Relaxed structures from a DFT study of interstitial H near the interface of amorphous Al2O3 on monolayer MoS2

They can include metastable forms and reference structures, such as a clean host or a free molecule. Learned potentials proposed many of the starting structures, and made any amorphous part.

A periodic cell (Al60H9Mo16O94S32, charge +1), relaxed in HSE06+D3(BJ):
211
Lattice="12.6898 0 0 0 10.9897 0 0 0 19.6064" pbc="T T T"
S 0.437 1.65 1.643
S 3.641 1.639 1.586
S 6.806 1.639 1.594
S 9.973 1.637 1.596
S 2.044 4.388 1.596
S 5.222 4.382 1.595
S 8.389 4.383 1.594
S 11.566 4.388 1.583
S 0.46 7.133 1.571
S 3.649 7.124 1.584
S 6.804 7.13 1.605
S 9.967 7.141 1.591
S 2.062 9.873 1.596
S 5.231 9.878 1.587
S 8.389 9.88 1.596
S 11.533 9.88 1.6
Mo 2.054 0.728 3.122
Mo 5.22 0.719 3.127
Mo 8.388 0.721 3.133
Mo 11.551 0.716 3.14
Mo 0.457 3.491 3.144
Mo 3.634 3.468 3.129
Mo 6.806 3.467 3.136
Mo 9.983 3.476 3.128
Mo 2.051 6.226 3.117
Mo 5.218 6.208 3.139
Mo 8.394 6.212 3.132
Mo 11.565 6.223 3.113
Mo 0.446 8.96 3.111
Mo 3.652 8.951 3.12
Mo 6.809 8.969 3.136
Mo 9.97 8.967 3.142
S 2.043 9.859 4.616
S 0.459 1.642 4.667
S 3.634 1.633 4.657
S 6.801 1.634 4.673
S 9.974 1.645 4.666
S 2.051 4.407 4.664
S 5.215 4.376 4.675
S 8.397 4.38 4.673
S 11.562 4.413 4.653
S 0.461 7.136 4.653
S 3.632 7.129 4.668
S 6.808 7.131 4.672
S 9.983 7.13 4.665
S 5.22 9.88 4.669
S 8.389 9.884 4.682
S 11.568 9.874 4.671
H 1.894 10.727 6.55
H 8.299 6.984 6.868
H 9.083 2.291 7.197
H 3.123 2.427 7.319
O 2.16 2.731 7.365
O 11.252 3.629 7.405
O 2.164 10.985 7.439
O 10.47 9.245 7.671
O 4.66 2.147 7.774
O 11.553 6.681 7.779
O 8.467 6.963 7.819
O 12.258 0.728 7.879
O 9.425 1.782 7.933
O 0.67 8.957 7.851
O 6.606 4.64 8.148
O 3.8 4.874 8.115
O 0.981 5.423 8.069
Al 1.25 1.396 8.203
Al 11.91 4.99 8.178
Al 11.926 9.954 8.225
Al 11.24 2.16 8.291
Al 0.692 7.218 8.313
O 2.663 7.645 8.343
Al 10.155 7.679 8.258
O 4.471 10.018 8.306
Al 5.191 3.688 8.436
Al 2.418 9.453 8.437
Al 2.147 4.168 8.453
O 5.559 7.2 8.545
Al 5.095 0.711 8.66
Al 7.063 6.171 8.707
Al 3.905 6.493 8.79
O 6.76 1.204 9.16
O 0.347 2.839 9.21
Al 5.412 8.827 9.213
Al 8.498 1.525 9.428
O 2.262 1.223 9.63
O 11.455 4.959 9.914
O 0.188 7.376 10.024
O 10.028 7.471 10.002
O 11.939 9.935 10.013
O 10.793 2.018 10.06
O 2.518 3.866 10.148
O 6.749 9.491 10.07
O 9.29 0.111 10.17
O 5.163 3.428 10.229
O 2.04 9.766 10.184
O 7.524 6.352 10.439
O 4.734 0.594 10.457
O 3.726 6.193 10.55
Al 1.514 2.48 10.626
O 7.971 2.692 10.67
O 4.488 8.665 10.693
Al 11.174 0.322 10.833
Al 11.673 3.413 10.751
Al 11.46 6.549 10.796
Al 2.968 0.238 10.915
Al 6.159 1.985 10.864
Al 0.551 8.915 10.89
Al 8.047 10.226 10.964
Al 3.939 4.477 11.114
O 0.118 0.92 11.395
Al 8.868 7.314 11.382
Al 5.407 10.094 11.527
Al 3.429 7.62 11.614
O 0.413 3.286 11.849
O 6.912 0.302 11.869
Al 6.794 5.706 11.893
O 2.53 1.735 12.099
Al 8.809 3.208 12.09
O 10.489 3.701 12.121
O 1.768 7.973 12.105
O 8.669 9.002 12.067
O 10.171 6.389 12.151
O 12.517 5.74 12.27
O 12.08 8.42 12.323
O 3.748 10.379 12.325
O 5.305 4.99 12.366
O 10.618 10.778 12.504
O 5.871 2.352 12.628
O 2.876 4.356 12.64
O 7.771 4.467 12.773
Al 0.748 1.535 12.894
O 7.646 6.956 12.904
O 5.97 9.085 12.867
Al 0.99 4.434 13.107
Al 10.953 5.108 13.13
Al 0.527 7.16 13.117
O 8.84 1.829 13.167
O 4.039 7.164 13.265
Al 10.816 9.186 13.281
Al 7.099 1.226 13.54
Al 3.192 2.706 13.607
Al 10.302 1.024 13.695
Al 6.046 3.811 13.743
Al 7.588 8.916 13.691
O 1.412 0.024 13.766
Al 3.139 10.755 13.856
Al 3.459 5.601 13.968
O 11.985 1.526 14.061
O 1.452 2.851 14.13
O 1.6 5.884 14.089
Al 4.993 8.379 14.143
Al 8.082 5.825 14.186
O 12.163 4.353 14.331
O 9.56 8.485 14.418
O 4.311 3.88 14.54
O 9.722 5.203 14.472
O 7.226 10.716 14.546
O 3.754 1.25 14.56
O 12.099 7.079 14.659
O 6.892 2.568 14.787
O 11.723 9.703 14.817
O 6.607 5.216 14.877
O 3.765 9.466 14.939
O 6.494 8.131 15.027
Al 0.287 10.89 15.081
O 9.805 0.324 15.185
Al 12.599 2.771 15.351
Al 10.216 7.006 15.65
Al 0.049 5.553 15.705
O 3.772 5.984 15.71
O 8.423 6.681 15.966
Al 12.605 8.246 16.016
Al 10.105 9.705 16.022
Al 9.974 4.311 16.101
O 1.148 9.534 16.052
O 0.508 1.231 16.24
O 10.792 2.756 16.169
Al 4.104 1.326 16.303
Al 4.273 4.37 16.393
Al 7.157 10.863 16.407
Al 6.984 2.606 16.545
O 0.68 4.023 16.488
O 11.06 5.611 16.517
Al 2.866 9.446 16.493
Al 9.88 1.308 16.638
Al 7.119 5.292 16.6
O 0.958 6.849 16.627
Al 7.28 8.141 16.608
O 8.433 9.491 16.624
O 5.777 1.152 16.691
O 10.959 8.257 16.706
O 3.359 2.849 16.757
O 8.369 4.029 16.751
O 8.176 1.33 17.027
Al 2.689 6.616 17.019
O 3.008 0.139 17.111
O 5.88 4.033 17.058
O 6.223 9.509 17.318
O 10.688 10.935 17.407
O 3.313 8.15 17.48
Al 2.004 3.669 17.555
O 6.652 6.729 17.606
H 5.324 9.443 17.639
Al 1.4 0.732 17.657
O 2.973 5.075 17.847
H 11.419 10.79 18.033
H 5.914 6.787 18.214
O 1.559 2.285 18.571
O 0.404 10.7 18.604
H 0.727 10.056 19.231
H 1.044 2.281 19.397

A periodic cell (Al60H9Mo16O94S32, net moment 1 μB), relaxed in HSE06+D3(BJ):
211
Lattice="12.6898 0 0 0 10.9897 0 0 0 19.6064" pbc="T T T"
H 6.888 6.784 0.061
S 7.542 6.399 1.248
S 7.661 0.837 1.434
S 6.067 3.569 1.418
S 4.437 6.356 1.431
S 6.032 9.111 1.426
S 9.275 9.101 1.421
S 1.332 0.844 1.526
S 4.467 0.841 1.456
S 10.846 0.849 1.479
S 2.897 3.609 1.471
S 9.272 3.583 1.467
S 12.416 3.602 1.515
S 10.849 6.328 1.476
S 1.304 6.361 1.496
S 2.883 9.097 1.483
S 12.436 9.082 1.496
Mo 6.049 5.429 2.919
Mo 7.646 8.188 2.906
Mo 1.333 2.692 3.029
Mo 4.492 2.68 2.982
Mo 7.656 2.67 2.964
Mo 10.834 2.659 3.031
Mo 2.902 5.437 3.006
Mo 9.305 5.387 3.05
Mo 12.433 5.44 3.038
Mo 1.32 8.176 3.04
Mo 4.482 8.173 2.991
Mo 10.825 8.171 2.991
Mo 2.916 10.916 3.031
Mo 6.07 10.922 2.977
Mo 9.244 10.914 2.983
Mo 12.413 10.915 3.027
S 7.654 6.348 4.436
S 7.654 0.844 4.513
S 1.313 0.852 4.544
S 4.512 0.858 4.538
S 2.934 3.608 4.537
S 6.082 3.613 4.489
S 4.516 6.335 4.516
S 6.096 9.078 4.499
S 9.212 9.07 4.494
S 10.812 0.825 4.556
S 9.229 3.556 4.555
S 12.431 3.591 4.559
S 1.333 6.344 4.576
S 10.841 6.355 4.563
S 2.922 9.082 4.567
S 12.396 9.081 4.556
H 1.695 10.954 6.596
H 8.117 7.025 6.763
H 8.735 2.415 7.093
H 2.922 2.596 7.339
O 11.109 3.792 7.326
O 1.958 2.894 7.39
O 1.983 0.163 7.492
O 11.396 6.847 7.725
O 8.257 7.108 7.717
O 10.289 9.4 7.672
O 9.132 1.965 7.842
O 4.425 2.313 7.827
O 12.063 0.916 7.853
O 0.476 9.148 7.909
Al 10.939 2.3 8.139
O 6.351 4.827 8.056
Al 11.741 5.153 8.13
O 0.803 5.604 8.098
O 3.565 5.057 8.159
Al 9.966 7.807 8.195
Al 11.725 10.133 8.242
Al 1.057 1.578 8.259
Al 0.498 7.4 8.345
Al 4.955 3.879 8.444
O 2.447 7.835 8.38
Al 1.911 4.309 8.518
Al 2.222 9.636 8.511
O 4.242 10.172 8.466
Al 6.838 6.346 8.633
O 5.324 7.399 8.625
Al 4.848 0.886 8.741
Al 3.668 6.675 8.832
O 6.519 1.37 9.175
O 0.248 3.05 9.234
Al 8.247 1.7 9.39
Al 5.205 8.994 9.392
O 2.092 1.375 9.688
O 10.598 2.2 9.903
O 11.297 5.081 9.859
O 9.831 7.463 9.897
O 12.645 7.565 10.046
O 11.731 10.165 10.028
O 9.061 0.327 10.126
O 4.972 3.667 10.24
O 2.361 4.043 10.206
O 6.559 9.649 10.243
O 7.314 6.479 10.337
O 1.85 9.928 10.277
O 4.573 0.799 10.562
O 3.438 6.432 10.597
Al 1.359 2.662 10.674
O 7.749 2.856 10.65
Al 11.532 3.521 10.664
Al 10.941 0.576 10.789
Al 11.242 6.644 10.752
Al 5.932 2.222 10.876
O 4.329 8.845 10.91
Al 0.287 9.107 10.933
Al 2.814 0.413 10.998
Al 7.933 10.385 11.043
Al 3.723 4.726 11.165
Al 8.669 7.411 11.305
O 12.561 1.214 11.374
Al 3.146 7.826 11.715
Al 5.29 10.269 11.721
O 0.228 3.513 11.848
Al 6.569 5.904 11.816
O 8.884 9.112 11.773
O 6.797 0.422 12.04
O 10.3 3.779 12.016
Al 8.582 3.403 12.067
O 9.945 6.468 12.106
O 2.337 1.954 12.152
O 1.468 8.176 12.185
O 5.068 5.237 12.334
O 12.276 5.944 12.262
O 11.753 8.682 12.342
O 10.339 0.15 12.454
O 3.589 10.62 12.456
O 5.636 2.566 12.643
O 7.474 4.62 12.689
O 2.604 4.655 12.705
O 7.473 7.107 12.757
Al 0.492 1.79 12.907
Al 10.246 9.442 12.996
Al 0.728 4.674 13.111
Al 10.695 5.177 13.08
Al 0.136 7.411 13.136
O 5.823 9.312 13.149
O 8.557 2.1 13.222
O 3.736 7.391 13.41
Al 6.836 1.54 13.626
Al 10.036 1.308 13.716
Al 2.936 2.963 13.651
Al 5.83 4.109 13.72
O 1.147 0.277 13.765
Al 2.877 0.049 13.944
O 11.73 1.765 14.068
O 1.204 3.088 14.143
Al 3.07 5.868 14.1
Al 7.915 6.002 14.076
O 1.23 6.139 14.17
O 11.913 4.551 14.304
O 9.415 5.025 14.323
Al 4.68 8.611 14.298
O 9.008 9.192 14.328
Al 7.195 9.466 14.354
O 4.08 4.16 14.536
O 3.461 1.544 14.681
O 11.671 7.309 14.668
O 6.751 0.177 14.807
O 6.608 2.893 14.84
O 6.38 5.535 14.83
O 11.377 9.958 14.826
Al 12.649 0.157 15.046
O 3.458 9.741 15.033
O 9.467 0.672 15.211
Al 12.34 3.016 15.374
O 6.047 8.468 15.406
O 8.354 6.859 15.645
Al 12.5 5.804 15.662
Al 10.05 7.168 15.809
O 3.31 6.121 15.896
Al 9.722 9.997 15.935
Al 9.688 4.487 16.018
Al 12.246 8.588 15.96
O 0.839 9.827 16.035
O 0.213 1.475 16.232
O 10.556 2.977 16.222
Al 4.145 4.61 16.305
Al 3.785 1.673 16.435
O 0.438 4.285 16.448
O 10.807 5.748 16.499
Al 6.793 0.325 16.642
Al 6.753 3.029 16.599
Al 6.962 5.744 16.584
O 0.576 7.181 16.594
Al 2.527 9.732 16.564
O 7.992 9.813 16.616
Al 9.589 1.582 16.695
O 10.589 8.554 16.699
O 8.118 4.349 16.768
O 5.459 1.599 16.864
O 3.122 3.262 16.88
Al 6.757 8.577 17.03
O 7.894 1.7 17.14
O 5.679 4.445 17.072
O 2.683 0.45 17.195
Al 2.246 6.885 17.214
O 10.287 0.161 17.439
Al 1.689 4.029 17.629
O 2.91 8.433 17.561
Al 1.034 1.001 17.69
O 5.897 10.036 17.696
O 6.727 7.034 17.764
H 11.083 0.009 17.986
H 5.045 10.087 18.127
O 2.254 5.5 18.251
O 12.685 10.919 18.526
O 1.171 2.577 18.555
H 0.2 10.264 19.192
H 0.61 2.715 19.333

A periodic cell (Al60H9Mo16O94S32, charge -1), relaxed in HSE06+D3(BJ):
211
Lattice="12.6898 0 0 0 10.9897 0 0 0 19.6064" pbc="T T T"
S 3.606 1.703 1.549
S 6.767 1.701 1.548
S 5.181 4.443 1.548
S 8.355 4.45 1.546
S 11.538 4.447 1.548
S 0.434 7.19 1.53
S 3.604 7.182 1.537
S 9.933 7.2 1.544
S 2.029 9.935 1.55
S 8.354 9.939 1.546
S 0.408 1.716 1.611
S 9.94 1.701 1.553
S 2.007 4.441 1.575
S 6.775 7.187 1.552
S 5.189 9.943 1.55
S 11.503 9.94 1.555
Mo 2.021 0.786 3.085
Mo 5.186 0.783 3.092
Mo 8.349 0.781 3.084
Mo 11.52 0.775 3.098
Mo 0.423 3.549 3.122
Mo 3.599 3.529 3.098
Mo 6.771 3.531 3.09
Mo 9.944 3.542 3.087
Mo 2.018 6.282 3.087
Mo 5.184 6.274 3.085
Mo 8.358 6.274 3.091
Mo 11.533 6.286 3.071
Mo 0.415 9.021 3.067
Mo 3.612 9.009 3.077
Mo 6.773 9.024 3.085
Mo 9.936 9.028 3.094
S 0.426 1.696 4.634
S 3.603 1.691 4.621
S 6.77 1.7 4.629
S 9.935 1.706 4.614
S 5.186 4.444 4.629
S 8.358 4.444 4.631
S 2.02 4.463 4.642
S 11.52 4.482 4.616
S 0.426 7.2 4.612
S 3.603 7.189 4.627
S 6.77 7.193 4.626
S 9.951 7.195 4.618
S 2.007 9.92 4.578
S 5.185 9.937 4.626
S 8.351 9.943 4.631
S 11.533 9.933 4.625
H 1.989 10.605 6.6
H 8.316 7.137 6.745
H 9.075 1.578 6.952
H 3.249 2.368 7.309
O 11.403 3.488 7.321
O 2.285 2.648 7.356
O 2.317 10.899 7.458
O 10.591 9.163 7.632
O 11.659 6.585 7.663
O 8.507 6.983 7.677
O 12.393 0.648 7.791
O 9.469 1.534 7.825
O 4.793 2.12 7.789
O 6.594 4.67 7.905
O 0.785 8.907 7.858
O 1.073 5.349 8.043
Al 11.218 1.982 8.102
O 3.815 4.85 8.122
Al 12.01 4.892 8.079
Al 1.377 1.319 8.215
Al 10.253 7.573 8.157
Al 12.039 9.881 8.199
Al 0.795 7.154 8.291
O 2.722 7.591 8.327
Al 5.228 3.718 8.356
O 6.947 0.494 8.478
Al 2.174 4.055 8.498
Al 7.106 6.153 8.547
Al 2.551 9.395 8.521
Al 5.234 0.603 8.566
O 4.484 9.889 8.589
O 5.596 7.207 8.657
Al 3.944 6.462 8.809
Al 8.377 1.081 9.194
O 0.577 2.792 9.188
Al 5.533 8.772 9.519
O 2.393 1.1 9.655
O 11.589 4.815 9.808
O 10.94 1.871 9.859
O 10.128 7.214 9.852
O 0.266 7.316 9.991
O 12.059 9.904 9.976
O 5.292 3.609 10.175
O 2.658 3.768 10.176
O 7.626 6.156 10.222
O 9.335 10.974 10.172
O 2.217 9.665 10.29
O 4.958 0.817 10.351
O 7.797 2.275 10.477
O 6.91 9.268 10.461
Al 1.651 2.374 10.643
Al 11.814 3.237 10.586
O 3.662 6.215 10.566
Al 11.55 6.389 10.706
Al 11.247 0.278 10.775
Al 3.287 0.205 10.912
Al 6 2.148 10.931
Al 0.614 8.856 10.902
Al 3.953 4.536 11.144
O 4.706 8.516 11.072
Al 8.299 10.069 11.226
Al 8.959 7.115 11.263
O 0.181 0.915 11.354
Al 6.832 5.539 11.664
O 0.49 3.232 11.795
Al 3.436 7.538 11.77
Al 8.769 2.963 11.851
O 10.491 3.438 11.873
O 9.252 8.766 11.869
O 10.245 6.158 12.024
Al 5.77 9.704 12.031
O 2.659 1.697 12.117
O 12.575 5.681 12.183
O 1.768 7.923 12.177
O 5.308 4.991 12.297
O 12.069 8.424 12.267
O 7.094 10.953 12.25
O 4.098 10.485 12.411
O 10.623 10.839 12.437
O 7.671 4.19 12.46
O 7.744 6.716 12.606
O 5.791 2.264 12.668
O 2.849 4.419 12.661
Al 0.781 1.528 12.871
Al 10.896 4.826 12.968
O 8.784 1.762 13.111
Al 0.974 4.421 13.051
Al 0.415 7.15 13.082
Al 10.615 9.14 13.068
O 3.974 7.111 13.473
O 6.196 8.807 13.503
Al 10.303 1.06 13.641
Al 3.209 2.717 13.619
O 1.47 0.039 13.743
Al 7.072 1.196 13.664
Al 6.078 3.832 13.675
Al 3.221 10.825 13.862
O 12.002 1.523 14.007
Al 8.15 5.703 13.971
O 1.467 2.849 14.09
Al 3.295 5.586 14.101
O 1.471 5.86 14.143
O 12.133 4.3 14.205
O 9.592 4.664 14.168
O 4.314 3.926 14.504
Al 4.883 8.246 14.529
O 9.455 8.697 14.467
O 11.992 7.154 14.569
O 3.744 1.319 14.668
O 6.622 5.249 14.716
O 11.689 9.748 14.739
O 6.878 2.621 14.79
Al 7.429 9.124 14.923
O 6.891 10.903 14.907
O 3.637 9.496 14.968
Al 0.247 10.942 15.004
O 9.755 0.45 15.152
Al 12.572 2.809 15.311
O 8.539 6.566 15.501
Al 0.003 5.621 15.573
Al 10.175 7.159 15.616
Al 9.918 4.322 15.895
O 3.55 5.873 15.894
O 5.996 8.26 15.88
Al 12.514 8.366 15.91
Al 10.023 9.807 15.96
O 10.812 2.809 16.137
O 1.045 9.67 16.115
O 0.468 1.285 16.18
Al 4.407 4.37 16.273
O 10.973 5.658 16.275
Al 4.07 1.463 16.424
O 0.642 4.096 16.381
Al 7.252 5.529 16.507
O 0.809 6.958 16.537
Al 2.764 9.542 16.521
O 8.287 9.65 16.466
Al 9.858 1.41 16.617
Al 7.024 2.801 16.552
Al 7.103 0.09 16.72
O 8.381 4.107 16.676
O 10.9 8.369 16.687
O 3.354 3.052 16.846
O 5.731 1.403 16.901
O 5.945 4.205 16.99
O 8.188 1.502 17.125
O 2.953 0.243 17.158
Al 2.451 6.652 17.177
O 10.609 0.017 17.389
O 3.102 8.206 17.473
Al 1.302 0.794 17.62
Al 1.897 3.829 17.567
Al 6.163 8.109 17.696
O 7.058 6.664 17.769
O 6.348 9.966 17.957
H 11.358 10.871 17.993
O 2.418 5.294 18.241
O 1.429 2.368 18.493
H 5.694 10.279 18.585
O 0.339 10.828 18.681
H 0.562 9.924 18.891
H 5.164 8.025 18.958
H 0.971 2.365 19.347

A periodic cell (Al60H9Mo16O94S32, charge -1), relaxed in HSE06+D3(BJ):
211
Lattice="12.6898 0 0 0 10.9897 0 0 0 19.6064" pbc="T T T"
S 3.559 1.703 1.532
S 6.724 1.704 1.534
S 9.893 1.703 1.543
S 1.959 4.451 1.543
S 5.138 4.451 1.533
S 8.308 4.453 1.534
S 11.486 4.453 1.533
S 0.38 7.2 1.521
S 3.562 7.194 1.532
S 6.722 7.198 1.542
S 9.887 7.209 1.538
S 1.984 9.937 1.546
S 5.143 9.94 1.54
S 8.307 9.944 1.543
S 0.355 1.719 1.593
S 11.454 9.946 1.552
Mo 1.971 0.793 3.07
Mo 5.139 0.787 3.073
Mo 8.304 0.788 3.077
Mo 11.472 0.783 3.091
Mo 3.553 3.534 3.074
Mo 6.722 3.535 3.075
Mo 9.898 3.544 3.074
Mo 0.374 3.554 3.099
Mo 1.969 6.289 3.067
Mo 5.138 6.276 3.079
Mo 8.308 6.28 3.075
Mo 11.484 6.288 3.062
Mo 0.367 9.027 3.062
Mo 3.565 9.018 3.078
Mo 6.727 9.03 3.083
Mo 9.889 9.034 3.092
S 0.38 1.707 4.622
S 3.557 1.7 4.601
S 6.719 1.705 4.615
S 9.887 1.714 4.612
S 5.136 4.443 4.616
S 8.309 4.449 4.615
S 1.973 4.466 4.616
S 11.474 4.479 4.606
S 0.38 7.201 4.602
S 3.551 7.189 4.617
S 6.724 7.194 4.618
S 9.9 7.194 4.61
S 1.956 9.932 4.571
S 5.139 9.948 4.618
S 11.485 9.94 4.622
S 8.305 9.951 4.628
H 2.013 10.599 6.584
H 8.412 6.934 6.812
H 9.2 2.106 7.166
H 3.272 2.329 7.321
O 2.301 2.622 7.349
O 11.403 3.537 7.369
O 2.33 10.875 7.452
O 11.687 6.582 7.73
O 10.597 9.135 7.696
O 4.774 2.052 7.776
O 8.568 6.881 7.761
O 12.403 0.631 7.855
O 9.563 1.671 7.938
O 0.786 8.887 7.877
O 6.671 4.578 8.021
O 3.884 4.791 8.114
O 1.107 5.339 8.079
Al 1.399 1.295 8.214
Al 12.04 4.899 8.17
Al 10.277 7.551 8.249
Al 11.388 2.073 8.271
Al 0.803 7.139 8.327
O 2.769 7.571 8.315
Al 12.039 9.871 8.256
Al 5.286 3.617 8.417
O 4.633 9.909 8.419
Al 2.232 4.043 8.472
Al 2.543 9.363 8.485
Al 7.157 6.079 8.65
O 5.657 7.144 8.591
Al 5.22 0.626 8.694
Al 3.998 6.418 8.778
O 6.886 1.085 9.121
O 0.516 2.74 9.16
Al 8.598 1.401 9.427
Al 5.591 8.746 9.369
O 2.381 1.097 9.662
O 11.608 4.854 9.902
O 10.944 1.942 10.019
O 10.14 7.23 9.951
O 0.279 7.31 10.025
O 12.071 9.898 10.038
O 2.639 3.725 10.148
O 9.413 0.043 10.197
O 5.293 3.407 10.204
O 2.208 9.646 10.239
O 6.954 9.342 10.262
O 7.618 6.195 10.351
O 4.894 0.586 10.484
O 3.728 6.155 10.522
Al 1.6 2.356 10.657
O 8.062 2.574 10.655
Al 11.762 3.33 10.771
Al 11.576 6.437 10.824
Al 3.172 0.159 10.942
Al 11.281 0.284 10.851
Al 6.239 1.931 10.872
O 4.702 8.573 10.867
Al 0.627 8.836 10.941
Al 4.003 4.433 11.107
Al 8.29 10.101 11.129
O 0.227 0.908 11.408
Al 8.966 7.159 11.375
Al 3.466 7.578 11.617
O 0.509 3.251 11.846
Al 6.842 5.614 11.82
Al 5.678 9.93 11.765
O 9.22 8.844 11.909
O 7.085 0.175 12.002
Al 8.845 3.137 12.099
O 10.556 3.57 12.084
O 1.81 7.937 12.132
O 2.621 1.651 12.151
O 10.276 6.253 12.152
O 5.312 4.974 12.318
O 12.605 5.702 12.291
O 12.111 8.386 12.341
O 3.95 10.353 12.382
O 10.689 10.826 12.516
O 5.911 2.288 12.626
O 2.911 4.332 12.607
O 7.711 4.321 12.689
O 7.76 6.798 12.761
Al 0.805 1.529 12.94
Al 1.049 4.432 13.129
Al 10.974 4.972 13.146
Al 10.647 9.114 13.108
O 8.844 1.801 13.212
Al 0.57 7.144 13.187
O 4.086 7.164 13.242
O 6.253 9.018 13.2
Al 7.1 1.249 13.626
Al 3.227 2.732 13.634
Al 10.339 1.052 13.705
Al 6.065 3.808 13.741
O 1.45 0.018 13.838
Al 3.204 10.85 13.837
Al 3.537 5.587 13.941
O 12.012 1.559 14.063
O 1.487 2.855 14.145
Al 8.117 5.723 14.117
O 1.685 5.854 14.108
Al 4.951 8.383 14.183
O 9.637 4.799 14.321
O 12.201 4.368 14.351
O 4.321 3.9 14.52
O 9.496 8.6 14.509
O 3.805 1.312 14.59
O 12.208 7.125 14.707
O 6.882 2.6 14.829
O 6.579 5.236 14.793
Al 7.503 9.139 14.765
O 11.713 9.714 14.841
O 6.996 10.902 14.802
O 3.818 9.602 14.9
Al 0.242 10.927 15.101
O 9.809 0.424 15.208
Al 12.555 2.815 15.386
H 2.332 7.936 15.504
O 6.079 8.234 15.51
O 3.893 6.027 15.647
O 8.437 6.545 15.739
Al 12.653 5.614 15.79
Al 10.053 7.165 15.822
Al 9.839 4.353 16.044
Al 10.06 9.804 16.02
Al 12.577 8.315 16.052
O 0.456 1.283 16.245
O 10.752 2.83 16.206
Al 4.091 1.354 16.348
Al 4.256 4.436 16.421
O 10.924 5.689 16.428
Al 2.837 9.345 16.357
O 8.289 9.626 16.429
O 1.03 9.712 16.36
O 0.585 4.061 16.538
Al 7.085 0.005 16.649
Al 6.961 2.743 16.592
Al 7.032 5.49 16.585
Al 9.828 1.401 16.666
O 3.332 2.888 16.739
O 8.282 4.118 16.801
Al 2.667 6.738 16.765
O 0.826 6.873 16.833
O 10.912 8.365 16.783
O 5.736 1.278 16.876
O 5.839 4.085 17.032
O 3.018 0.095 17.084
O 8.15 1.441 17.141
Al 5.584 8.072 17.204
O 3.735 8.163 17.401
O 10.584 0.025 17.479
Al 1.974 3.697 17.511
Al 1.374 0.629 17.587
O 2.902 5.163 17.684
O 6.36 6.653 17.698
O 6.039 9.779 17.724
H 11.36 10.941 18.057
H 5.361 10.251 18.211
O 1.573 2.253 18.504
H 0.389 9.909 18.844
O 0.366 10.863 18.789
H 0.983 2.254 19.27
